Crystal  Space group  Theory  Remark  Alloy formation enthalpy from the Immm parent compounds Pb2SnSe2Te and Cd2SnSe2Te [meV atom⁻¹]
Cd3PbSn2Se4Te2  C2  r²SCAN  doubtful: the cell and its end members may not have kept one structure  7.117